DFT results

Within RPBE//rev-vdW-DF2, the conversion of adsorbed CH3CH(CH3)OH to adsorbed CH3CH(CH3)O plus adsorbed hydrogen on Ru(0001) covered beforehand by 0.6 p-cymene per nm² (1.59 nm² cell, cymene: p-cymene) (remark: any barrier to entering the layer is left out) is found to have an energy of the transition state relative to the gas-phase reactant of 0.91 eV. Within optB88-vdW//rev-vdW-DF2, the reaction Rh(CH2CHCHCH2)(Cp)* → Rh(CH2CHCHCH)(Cp)* + H* on Rh(100) (remark: the same calculation in rev-vdW-DF2 missed its lab check; it probably has a faster way to split) is found to have an energy of the transition state relative to the gas-phase reactant of -3.10 eV. Within rev-vdW-DF2, the reaction Al(Cp)* → Al* + (Cp)* on Al-terminated NiAl(100) (remark: this method missed its lab check; the barrier may be far too high, as the path may not begin at the reactant's lowest pose) is found to have an energy of the transition state relative to the gas-phase reactant of -1.98 eV. SiCl4(ads) → SiCl3(ads) + Cl(ads) on MoSi2(112) (tetragonal, Si termination, F precoverage 14.5 nm⁻²) (supercell area of 1.24 nm²) was studied in RPBE//rev-vdW-DF2 (remark: the layer has a lower arrangement that the search missed; the saddle has no imaginary mode on a rigid slab; the surface itself rearranges; may include a further rebuilding of the surface; the saddle is mainly another motion than the bond's breaking), where its energy of the transition state relative to the gas-phase reactant equals 4.41 eV and its energy of the transition state less that on the clean surface, both relative to the gas equals 3.05 eV.